Computed values

r²SCAN predicts that Cd2SSe (space group P3m1) has a formation energy per atom of -0.8 eV atom⁻¹.
vdW-DF-cx gives PdAuSn₈ (space group C222) (remark: doubtful: it includes the strain energy of another functional's geometry) a formation energy per atom of -0.2 eV atom⁻¹.
TPSS predicts that Ir₂TlSn₂ (space group P3̄m1) (remark: doubtful: it includes the strain energy of another functional's geometry) has a formation energy per atom of 0.0 eV atom⁻¹.
LDA predicts that MgCuSe₂ (space group P4mm) (remark: doubtful: it includes the strain energy of another functional's geometry) has a formation energy per atom of -0.3 eV atom⁻¹.